Calculated properties

DFT-r2SCAN run on La3Ni2Pd2Ge4 [Immm] finished: intensity reflection coefficient at 450 nm = 42 %, intensity reflection coefficient at 550 nm = 38 %, intensity reflection coefficient at 633 nm = 40 %, intensity reflection coefficient at 650 nm = 43 %
DFT-r2SCAN run on anti-ThCr2Si2-type BiDy2O2 finished: intensity reflection coefficient at 450 nm = 16 %, intensity reflection coefficient at 550 nm = 45 %, intensity reflection coefficient at 633 nm = 65 %, intensity reflection coefficient at 650 nm = 66 %
DFT-r2SCAN run on tetragonal Au6SrSi2 [P4/mmm, tetragonal] finished: intensity reflection coefficient at 450 nm = 53 %, intensity reflection coefficient at 550 nm = 58 %, intensity reflection coefficient at 633 nm = 60 %, intensity reflection coefficient at 650 nm = 61 %
r2SCAN+rVV10 run on monoclinic IrCa2Sb2 [C2/m, monoclinic] finished: intensity reflection coefficient at 450 nm = 41 %, intensity reflection coefficient at 550 nm = 40 %, intensity reflection coefficient at 633 nm = 36 %, intensity reflection coefficient at 650 nm = 36 %
DFT-r2SCAN run on hexagonal ZrHfAsP [P6_3mc, hexagonal] finished: intensity reflection coefficient at 450 nm = 43 %, intensity reflection coefficient at 550 nm = 48 %, intensity reflection coefficient at 633 nm = 48 %, intensity reflection coefficient at 650 nm = 48 %
DFT-r2SCAN run on tetragonal InZn2Rh5B2 [P4/mbm, tetragonal] finished: intensity reflection coefficient at 450 nm = 47 %, intensity reflection coefficient at 550 nm = 49 %, intensity reflection coefficient at 633 nm = 49 %, intensity reflection coefficient at 650 nm = 49 %
DFT-r2SCAN run on monoclinic Y6SiSe5 [C2/m, monoclinic] finished: intensity reflection coefficient at 450 nm = 22 %, intensity reflection coefficient at 550 nm = 20 %, intensity reflection coefficient at 633 nm = 12 %, intensity reflection coefficient at 650 nm = 16 %
DFT-r2SCAN run on tetragonal Ga3PdBa2Ge4 [P-4m2, tetragonal] finished: intensity reflection coefficient at 450 nm = 51 %, intensity reflection coefficient at 550 nm = 52 %, intensity reflection coefficient at 633 nm = 58 %, intensity reflection coefficient at 650 nm = 59 %
DFT-r2SCAN run on orthorhombic Zn5Cu6Si [Cmmm, orthorhombic] finished: intensity reflection coefficient at 450 nm = 58 %, intensity reflection coefficient at 550 nm = 56 %, intensity reflection coefficient at 633 nm = 59 %, intensity reflection coefficient at 650 nm = 61 %
DFT-r2SCAN run on cubic GaCoV6 [Pm-3, cubic] finished: intensity reflection coefficient at 450 nm = 62 %, intensity reflection coefficient at 550 nm = 66 %, intensity reflection coefficient at 633 nm = 67 %, intensity reflection coefficient at 650 nm = 68 %
DFT-r2SCAN run on TiMnAl2 [Cmcm] finished: intensity reflection coefficient at 450 nm = 51 %, intensity reflection coefficient at 550 nm = 53 %, intensity reflection coefficient at 633 nm = 54 %, intensity reflection coefficient at 650 nm = 54 %
DFT-r2SCAN run on rhombohedral BiSc2Se [R3m, rhombohedral] finished: intensity reflection coefficient at 450 nm = 41 %, intensity reflection coefficient at 550 nm = 44 %, intensity reflection coefficient at 633 nm = 47 %, intensity reflection coefficient at 650 nm = 46 %
DFT-r2SCAN run on tetragonal Al2GaAuYb [I4mm, tetragonal] finished: intensity reflection coefficient at 450 nm = 58 %, intensity reflection coefficient at 550 nm = 54 %, intensity reflection coefficient at 633 nm = 51 %, intensity reflection coefficient at 650 nm = 53 %
DFT-r2SCAN run on tetragonal ZnTaZr2 [P4/mmm, tetragonal] finished: intensity reflection coefficient at 450 nm = 53 %, intensity reflection coefficient at 550 nm = 49 %, intensity reflection coefficient at 633 nm = 47 %, intensity reflection coefficient at 650 nm = 48 %
DFT-r2SCAN run on tetragonal Ir4NiW5 [P4/mmm, tetragonal] finished: intensity reflection coefficient at 450 nm = 58 %, intensity reflection coefficient at 550 nm = 57 %, intensity reflection coefficient at 633 nm = 59 %, intensity reflection coefficient at 650 nm = 59 %
DFT-r2SCAN run on YMnCo [Imma] finished: intensity reflection coefficient at 450 nm = 54 %, intensity reflection coefficient at 550 nm = 54 %, intensity reflection coefficient at 633 nm = 59 %, intensity reflection coefficient at 650 nm = 59 %